crystal & system & theory & remark & result \\
\hline
α-cristobalite SiO2(101) with 4.9 single silanols per nm² & reaction O-H* + Ru(tmm)(CO)3 → O-Ru(CO)3(tmm·H)* (Ru(tmm)(CO)3 = tricarbonyl(trimethylenemethane)ruthenium) at a full inhibitor layer of (dimethylamino)trimethylsilane (bound by SiMe3(NMe2) + H* → SiC3H9* + C2H7N; 2.5 per nm²), 1.63 nm² cell & optB88-vdW//r2SCAN+rVV10 & not checked against measurements; from a constrained structure, not a true saddle & transition-state energy relative to the separated reactants 1.65 eV; barrier height measured from the adsorbed state 2.27 eV; change in transition-state energy on inhibition, inhibited minus uninhibited, most favourable site on each surface 1.29 eV \\
clean Ru(0001) & reaction Ru(tmm)(CO)3 → Ru(tmm)(CO)2* + CO* (Ru(tmm)(CO)3 = tricarbonyl(trimethylenemethane)ruthenium) at a full inhibitor layer of dichlorodimethylsilane (bound by SiMe2Cl2 → SiC2H5Cl2* + ½ H2; 2.5 per nm²), less one molecule per cell,, 1.57 nm² supercell & r2SCAN+rVV10 & the inhibitors move aside, over an unknown barrier & q$_{Bader}$ of the reacting C atom at the transition state 0.76 e \\
bare TiN(100) & bis(ethylcyclopentadienyl)ruthenium adsorbed on a full inhibitor layer of imidazole (bound by imidazole → C3H3N2* + ½ H2; 3.9 per nm²), less one molecule per cell,, 1.78 nm² cell & transition-state theory on optB88-vdW//r2SCAN+rVV10 & not checked against measurements; the inhibitors move aside, over an unknown barrier; with estimated vibrations & Arrhenius activation energy of molecular desorption at 250 °C 1.68 eV; log10 of the rate coefficient for molecular desorption in s⁻¹ at 150 °C -2.2; log10 of the rate coefficient for molecular desorption in s⁻¹ at 250 °C 1.7; log10 of the rate coefficient for molecular desorption in s⁻¹ at 350 °C 4.2 \\
H-covered Si$_{0.5}$Ge$_{0.5}$(100)-(2×1) in which both atoms of every dimer carry one H each & reaction PH2(tBu) → PH(tBu)* + H* (PH2(tBu) = (tert-butyl)phosphine), 1.22 nm² supercell & HSE06-D3(BJ)//r2SCAN+rVV10 & r2SCAN+rVV10 missed its lab check on barriers; one random arrangement of the alloy & barrier height measured from the adsorbed state 0.87 eV; transition-state energy relative to the separated reactants 0.38 eV \\